First-principles data

Within r2SCAN meta-GGA, CoTiLa (P4/nmm, #129) is found to have a d_NN(Ti–Co) of 2.47 Å and a d_NN(La–Co) of 2.66 Å.
Within r2SCAN meta-GGA, YPb2 (Cmcm) is found to have a nearest-neighbour spacing d(Pb–Pb) of 3.16 Å and a d_NN(Y–Pb) of 3.23 Å.
Within r2SCAN meta-GGA, ScMnPt2 (P4/mmm) is found to have a d_NN(Mn–Pt) of 2.78 Å and a d_NN(Sc–Pt) of 2.78 Å.
Within r2SCAN+U, Cu₃Ag₄BaF₁₂ (Im3̄, #204) is found to have a d_NN(Cu–F) of 1.90 Å, a d_NN(Ag–F) of 2.37 Å and a d_NN(Ba–F) of 3.07 Å.
Within r2SCAN+U+rVV10, VBiKCl₆ (P3̄1c, #163) is found to have a d_NN(V–Cl) of 2.51 Å, a d_NN(Bi–Cl) of 2.72 Å and a d_NN(K–Cl) of 3.08 Å.
AgB2PO6 (C2/c) was studied in r2SCAN+rVV10, where its d_NN(B–O) equals 1.37 Å, its d_NN(P–O) equals 1.50 Å and its d_NN(Ag–O) equals 2.25 Å.
La3Pd4Al4 (I-43m) was studied in r2SCAN meta-GGA, where its d_NN(Pd–Al) equals 2.46 Å and its d_NN(La–Pd) equals 3.21 Å.
Within r2SCAN meta-GGA, Ca3Th2ZrP6 (C2/m) is found to have a d_NN(Zr–P) of 2.73 Å, a d_NN(Th–P) of 2.88 Å and a d_NN(Ca–P) of 2.92 Å.